First-principles data

We ran PBEsol on Y2AlSn2 (Immm) and found that its density of states within about 0.4 eV of the Fermi energy is 0.534 states/eV per atom.
When HfTiWAl2Ga (P2/m, #10) (m/n superlattice, m = 2, n = 2) is calculated with rMS-RPBEl, the density of states within about 0.4 eV of the Fermi energy is 0.633 states/eV per atom.